DFT results

Within r²SCAN, the (001) facet of Al<sub>4</sub>Ge<sub>3</sub>O<sub>12</sub> in C2/m, #12 is found to have a surface energy γ of 1.0 J/m².

The (011) facet of orthorhombic Sr<sub>2</sub>Si in Pnma, #62 was studied in r²SCAN, where its surface energy γ equals 0.6 J/m².

The (101) facet of Pd<sub>7</sub>Au<sub>2</sub>O<sub>10</sub> in I4<sub>1</sub>, #80 was studied in r²SCAN, where its surface energy γ equals 1.2 J/m².

The (10-14) facet of Ba<sub>6</sub>CoSc<sub>2</sub>Ta<sub>3</sub>O<sub>18</sub> in R-3m, #166 (spin-restricted) was studied in r2SCAN+rVV10, where its surface energy γ equals 1.3 J/m².

The (111) facet of Sc<sub>4</sub>Rh<sub>3</sub>Ir in Im-3m, #229 was studied in r²SCAN, where its surface energy γ equals 2.1 J/m².

Within r²SCAN, the (011) facet of Ir<sub>4</sub>ZnGa<sub>2</sub>Ge<sub>3</sub> in P2<sub>1</sub>2<sub>1</sub>2, #18 is found to have a surface energy γ of 1.5 J/m².

The (110) facet of YTa<sub>2</sub>O<sub>6</sub> in Pmc2<sub>1</sub>, #26 was studied in r²SCAN, where its surface energy γ equals 1.1 J/m².

Within GGA-PBEsol, the (01-11) facet of Sc<sub>4</sub>AsSe<sub>3</sub> in P-3m1, #164 is found to have a surface energy γ of 1.0 J/m².